Computed values

| Compound | Space group | Method | Formation energy [eV atom⁻¹] |
|---|---|---|---|
| Ru2VO6 | P42/mnm | PBEsol | -1.55 |
| hexagonal RbTlSc$_{2}$Te$_{4}$ | #187 | HSE06 | -1.27 |